Calculated properties

gaseous Mo(NMe2)⁻, quintet, anion of: (dimethylamido)molybdenum / PBE0-D3(BJ)//ωB97X-D3(BJ) / electronic energy at spin multiplicity 7 referenced to multiplicity 5 0.08 eV
gaseous W(PH3), name: (phosphine)tungsten / ωB97M-V//ωB97X-D3(BJ) (remark: a ground state's spin is unsure; the neutral has a lower form) / electronic energy at spin multiplicity 7 referenced to multiplicity 5 0.17 eV
gaseous Mo(OMe)⁻, quintet, anion of: methoxomolybdenum / B2GP-PLYP-D3(BJ)//ωB97X-D3(BJ) / electronic energy at spin multiplicity 7 referenced to multiplicity 5 0.28 eV
gaseous Cr(OH)⁻, quintet, anion of: hydroxochromium / B2GP-PLYP-D3(BJ)//ωB97X-D3(BJ) / electronic energy at spin multiplicity 7 referenced to multiplicity 5 0.27 eV
gaseous MoH⁻, quintet, anion of: molybdenum monohydride / r²SCAN-D4//ωB97X-D3(BJ) (remark: a ground state's spin is unsure) / electronic energy at spin multiplicity 7 referenced to multiplicity 5 -0.05 eV
gaseous MnO⁺, quintet, cation of: manganese monoxide / r²SCAN-D4//ωB97X-D3(BJ) / electronic energy at spin multiplicity 7 referenced to multiplicity 5 0.58 eV
gaseous FeOCl⁺, quintet, cation of: chlorooxoiron / r²SCAN-D4//ωB97X-D3(BJ) / electronic energy at spin multiplicity 7 referenced to multiplicity 5 0.80 eV
gaseous Mo(PF3), name: (trifluorophosphine)molybdenum / r²SCAN-D4//ωB97X-D3(BJ) (remark: a ground state's spin is unsure) / electronic energy at spin multiplicity 7 referenced to multiplicity 5 0.01 eV
gaseous MnCl2⁺, quintet, cation of: manganese dichloride / B2GP-PLYP-D3(BJ)//ωB97X-D3(BJ) (remark: spin-contaminated) / electronic energy at spin multiplicity 7 referenced to multiplicity 5 0.25 eV
gaseous Mo(CNMe), name: (methyl isocyanide)molybdenum / r²SCAN-D4//ωB97X-D3(BJ) (remark: a ground state's spin is unsure) / electronic energy at spin multiplicity 7 referenced to multiplicity 5 0.38 eV
gaseous CrH⁻, quintet, anion of: chromium monohydride / r²SCAN-D4//ωB97X-D3(BJ) (remark: a ground state's spin is unsure) / electronic energy at spin multiplicity 7 referenced to multiplicity 5 -0.05 eV
gaseous Fe(acac)⁻, quintet, anion of: (acetylacetonato)iron / ωB97M-V//ωB97X-D3(BJ) / electronic energy at spin multiplicity 7 referenced to multiplicity 5 0.43 eV
gaseous MoF⁻, quintet, anion of: molybdenum monofluoride / ωB97M-V//ωB97X-D3(BJ) (remark: a ground state's spin is unsure) / electronic energy at spin multiplicity 7 referenced to multiplicity 5 0.25 eV
gaseous MnI2⁺, quintet, cation of: manganese diiodide / ωB97M-V//ωB97X-D3(BJ) (remark: spin-contaminated) / electronic energy at spin multiplicity 7 referenced to multiplicity 5 0.17 eV